Calculated properties

r2SCAN meta-GGA predicts that the glaserite-type K3YV2O8(0001) surface has an ionization potential of 6.41 eV.
r²SCAN+rVV10 predicts that Ta5VC6 (space group C2/m, monoclinic) has a volume of 10.8 Å3/atom.
r2SCAN meta-GGA gives the (001) surface of Y2Ru2Ga (space group Immm) a vacuum work function of 2.30 eV.
r²SCAN+U predicts that ZrTi3O8 (space group Cmmm, orthorhombic) has a B0 of 227 GPa.
r2SCAN meta-GGA gives ScNi2Ge (space group P63/mmc) a density ρ of 6.91 g/cc, an energy relative to the most stable decomposition products of 25 meV/atom, a crystal binding energy relative to isolated atoms of 4.93 eV per atom and an electronic DOS g(EF) of 0.50 per eV per atom.
r2SCAN meta-GGA predicts that the (107) surface of VZn2 (space group I4/mmm) has a vacuum work function of 4.37 eV.
r2SCAN meta-GGA predicts that the Cu2GeTeS2(011) surface (space group Imm2, orthorhombic) has a γ_surf of 0.36 J/m^2.
r2SCAN meta-GGA gives rutile FeF2 (space group P4_2/mnm, tetragonal) a maximum local magnetic moment of 3.39 Bohr magnetons, a spontaneous magnetization of 0.00 T and a FM stabilisation energy against the most favourable competing order of -34.1 meV per magnetic atom. Experimentally, it has an ordered moment of 4 μB (for Fe, 23 K). Experimentally, FeF2 (amorphous) has a saturation moment per atom of 1.3 μB (film, approximate; saturated at high field, below 21 K, magnetization).